First-principles data

At the LAK with a full core hole on r2SCAN geometries level, an O atom (neighbours Zn at 1.91 Å (which has 4 O), Zn at 1.97 Å (4 O), In at 2.08 Å (5 O), In at 2.56 Å (6 O)) in melt-quenched amorphous InGaZnO4 (quench rate 3 K/ps) (pristine, quenched model 2, 1 eV broadening, energies calibrated against the measured ZnO peak) (remark: not checked against measurements; a learned potential made the glass) shows a peak absorption cross section at the oxygen K edge (1st peak out of 3) of 0.84 Mb, an O K-edge XAS intensity at the top of peak 2 of 3 (as a cross section) of 0.61 Mb and an O K-edge NEXAFS cross section at the 3rd of 3 maxima of 0.64 Mb.